## Si(100)-(2×1):F with one F on each dimer atom, etch step (*Si)2(*SiF)Si• + PF5(g) → (*Si)2(*SiF)SiF + PF4(g) (the dangling bond taking F from PF5), 1.18 nm² supercell
r²SCAN+rVV10 results
d_Si-F (new bond, product): 1.60 Å

## OH-terminated amorphous SiO<sub>2</sub> (4.1 OH nm⁻²), etch step (*O)3SiF + CHF3(g) → (*O)2SiF2 + *OCHF2 (CHF3 breaking the Si-O back bond), central Si with r(Si–F) = 1.58 Å and r(Si–O) = 1.60, 1.61, 1.63 Å before reaction, scissile bond 1.63 Å, A<sub>cell</sub> = 1.45 nm²
r²SCAN+rVV10 results
remark: one patch of a glass that a learned potential made; one site of one small amorphous model; the reference surface relaxed to a lower form; the surface is metastable, as it has a lower form
equilibrium length of the product's new Si-F bond: 1.57 Å
equilibrium length of the product's new O-C bond: 1.36 Å

## amorphous Si<sub>3</sub>N<sub>4</sub> surface with 4.3 F/nm² and 4.3 NH/nm², etch step (*N)3SiF + CHF3(g) → (*N)2SiF2 + *N(CHF2) (CHF3 breaking the Si-N back bond), central Si with r(Si–F) = 1.58 Å and r(Si–N) = 1.73, 1.77, 1.80 Å before reaction, scissile bond 1.73 Å, A<sub>cell</sub> = 1.16 nm²
r²SCAN+rVV10 results
remark: its edge-sharing tetrahedra may be unusually reactive; one patch of a glass that a learned potential made; one site of one small amorphous model; the surface is metastable, as it has a lower form
equilibrium length of the product's new Si-F bond: 1.58 Å
equilibrium length of the product's new N-C bond: 1.47 Å